Calculated properties

Compound	Symmetry	System	Theory	EA [eV]
AgCuS	Pnma	(010) surface, 7.9 Å film	r²SCAN	3.77